* a-In-Ga-O (cation ratio In:Ga = 1:2), Ga atom (bonded to 5 O at 1.81 to 2.03 Å), defect-free, quenched sample 8: HSE06 on r2SCAN geometries (remark: such values missed their lab check; a learned potential made the glass) ⁷¹Ga quadrupole coupling C_Q (eQV_zz/h) -24.9 MHz